Within MEAM (force field), orthorhombic MnFeNi2 (space group Pmmm, No. 47) (-2.4% [001] uniaxial strain) is found to have a mean atomic volume of 11.5 Å3/atom.